First-principles data

Cu on Ga's site in wurtzite GaN in P63mc was studied in r2SCAN, against HSE06's band edges, where its donor level below the CBM equals 2.51 eV, its acceptor CTL w.r.t. VBM equals 1.51 eV and its deepest defect level measured from the nearest band edge equals 1.51 eV.